Calculated properties

Compound & Symmetry & Functional & Result \\
\hline
CuPd2 & I4/mmm & r2SCAN meta-GGA & Pd 4d contribution to N(EF) in states per eV per Pd atom 1.08; Cu 3d contribution to N(EF) in states per eV per Cu atom 0.50 \\
Cu2Yb & P6_3/mmc & r2SCAN meta-GGA & Yb 5d contribution to N(EF) in states per eV per Yb atom 0.67; Yb 4f contribution to N(EF) in states per eV per Yb atom 0.61; Cu 3d contribution to N(EF) in states per eV per Cu atom 0.13 \\
IrRh5Zr2 & Pbam & r2SCAN meta-GGA & Zr 4d contribution to N(EF) in states per eV per Zr atom 0.60; Rh 4d contribution to N(EF) in states per eV per Rh atom 0.62; Ir 5d contribution to N(EF) in states per eV per Ir atom 0.71 \\
Ce2RuZn4 & P4/nmm & r2SCAN meta-GGA & Ce 5d contribution to N(EF) in states per eV per Ce atom 0.85; Ce 4f contribution to N(EF) in states per eV per Ce atom 0.94; Ru 4d contribution to N(EF) in states per eV per Ru atom 0.37; Zn 3d contribution to N(EF) in states per eV per Zn atom 0.015 \\
Al2Au4LaSc & R-3m & r2SCAN meta-GGA & La 5d contribution to N(EF) in states per eV per La atom 0.94; La 4f contribution to N(EF) in states per eV per La atom 0.090; Sc 3d contribution to N(EF) in states per eV per Sc atom 0.72; Au 5d contribution to N(EF) in states per eV per Au atom 0.094; Al 3p contribution to N(EF) in states per eV per Al atom 0.51 \\
C2UV & Pnma & r2SCAN meta-GGA & U 6d contribution to N(EF) in states per eV per U atom 0.20; U 5f contribution to N(EF) in states per eV per U atom 1.95; V 3d contribution to N(EF) in states per eV per V atom 0.84; C 2p contribution to N(EF) in states per eV per C atom 0.063 \\
Ag8Ca3Mg & R3m & r2SCAN meta-GGA & Ca 3d contribution to N(EF) in states per eV per Ca atom 0.54; Ag 4d contribution to N(EF) in states per eV per Ag atom 0.048 \\
CaCo2Ge2Mg & P-3m1 & r2SCAN meta-GGA & Ca 3d contribution to N(EF) in states per eV per Ca atom 0.25; Co 3d contribution to N(EF) in states per eV per Co atom 0.84; Ge 4s contribution to N(EF) in states per eV per Ge atom 0.025; Ge 4p contribution to N(EF) in states per eV per Ge atom 0.31 \\
Sc4CoZn & F-43m & r2SCAN meta-GGA & Sc 3d contribution to N(EF) in states per eV per Sc atom 0.88; Co 3d contribution to N(EF) in states per eV per Co atom 0.33; Zn 3d contribution to N(EF) in states per eV per Zn atom 0.014 \\
AlS2Sn & R-3m & r2SCAN meta-GGA & Al 3p contribution to N(EF) in states per eV per Al atom 0.009; Sn 5s contribution to N(EF) in states per eV per Sn atom 0.13; Sn 5p contribution to N(EF) in states per eV per Sn atom 0.30; S 3p contribution to N(EF) in states per eV per S atom 0.094 \\
Al3C3Nb2Y4 & C2/c & r2SCAN meta-GGA & Y 4d contribution to N(EF) in states per eV per Y atom 0.44; Nb 4d contribution to N(EF) in states per eV per Nb atom 0.57; Al 3p contribution to N(EF) in states per eV per Al atom 0.26; C 2p contribution to N(EF) in states per eV per C atom 0.11 \\
Ca16Si17N34 & F-43m & r2SCAN meta-GGA & Ca 3d contribution to N(EF) in states per eV per Ca atom 0.081; Si 3p contribution to N(EF) in states per eV per Si atom 0.007; N 2p contribution to N(EF) in states per eV per N atom 0.37 \\
Ba2GePd3Sn4 & P-4m2 & r2SCAN meta-GGA & Ba 5d contribution to N(EF) in states per eV per Ba atom 0.48; Pd 4d contribution to N(EF) in states per eV per Pd atom 0.23; Sn 5s contribution to N(EF) in states per eV per Sn atom 0.054; Sn 5p contribution to N(EF) in states per eV per Sn atom 0.48; Ge 4s contribution to N(EF) in states per eV per Ge atom 0.073; Ge 4p contribution to N(EF) in states per eV per Ge atom 0.27 \\
BaSi2Sr & Pmc2_1 & r2SCAN meta-GGA & Ba 5d contribution to N(EF) in states per eV per Ba atom 0.27; Sr 4d contribution to N(EF) in states per eV per Sr atom 0.22; Si 3p contribution to N(EF) in states per eV per Si atom 0.095 \\
Ti2VC2 & C2/m & r2SCAN meta-GGA & Ti 3d contribution to N(EF) in states per eV per Ti atom 0.46; V 3d contribution to N(EF) in states per eV per V atom 0.73; C 2p contribution to N(EF) in states per eV per C atom 0.052 \\
YIn2 & P6/mmm & r2SCAN meta-GGA & Y 4d contribution to N(EF) in states per eV per Y atom 0.71; In 5s contribution to N(EF) in states per eV per In atom 0.071; In 5p contribution to N(EF) in states per eV per In atom 0.22 \\
Cr3PdS6 & R-3 & r2SCAN meta-GGA & Pd 4d contribution to N(EF) in states per eV per Pd atom 0.90; Cr 3d contribution to N(EF) in states per eV per Cr atom 0.27; S 3p contribution to N(EF) in states per eV per S atom 0.30 \\
BaAg4Ge2 & Cmmm & r2SCAN meta-GGA & Ba 5d contribution to N(EF) in states per eV per Ba atom 0.48; Ag 4d contribution to N(EF) in states per eV per Ag atom 0.055; Ge 4s contribution to N(EF) in states per eV per Ge atom 0.061; Ge 4p contribution to N(EF) in states per eV per Ge atom 0.54 \\
La6Bi3AsTe2 & C2/m & r2SCAN+rVV10 & Te 5s contribution to N(EF) in states per eV per Te atom 0.003; Te 5p contribution to N(EF) in states per eV per Te atom 0.056 \\
HfTaN2 & Pbcm & r2SCAN meta-GGA & Hf 5d contribution to N(EF) in states per eV per Hf atom 0.39; Ta 5d contribution to N(EF) in states per eV per Ta atom 0.51; N 2p contribution to N(EF) in states per eV per N atom 0.079 \\
La3Mg2Ag4 & C2/m & r2SCAN meta-GGA & La 5d contribution to N(EF) in states per eV per La atom 1.04; La 4f contribution to N(EF) in states per eV per La atom 0.12; Ag 4d contribution to N(EF) in states per eV per Ag atom 0.036 \\
V8AlGe2 & C2/m & r2SCAN meta-GGA & V 3d contribution to N(EF) in states per eV per V atom 0.68; Al 3p contribution to N(EF) in states per eV per Al atom 0.073; Ge 4s contribution to N(EF) in states per eV per Ge atom 0.007; Ge 4p contribution to N(EF) in states per eV per Ge atom 0.056 \\
Sc3Pd2Zn7 & R-3m & r2SCAN meta-GGA & Sc 3d contribution to N(EF) in states per eV per Sc atom 1.38; Pd 4d contribution to N(EF) in states per eV per Pd atom 0.21; Zn 3d contribution to N(EF) in states per eV per Zn atom 0.014 \\
Al3AuY2 & Cm & r2SCAN meta-GGA & Y 4d contribution to N(EF) in states per eV per Y atom 0.83; Au 5d contribution to N(EF) in states per eV per Au atom 0.084; Al 3p contribution to N(EF) in states per eV per Al atom 0.25 \\